Calculated properties

| formula | case | method | result |
|---|---|---|---|
| NbS2 | free-standing 2D crystal, two monolayers stacked with a 180° twist, sulfur over hollow sites | PBE+D3(BJ) | near-Fermi-level density of states (DOS, window half-width ≈ 0.2 eV) 0.830 states/eV per atom; binding energy per unit area between the two layers 0.578 J/m^2 |
| Al2GeI2 | free-standing 2D crystal, 180°-twisted bilayer, I-on-Al stacking | r2SCAN+D3(BJ) | near-Fermi-level density of states (DOS, window half-width ≈ 0.2 eV) 0.186 states/eV per atom |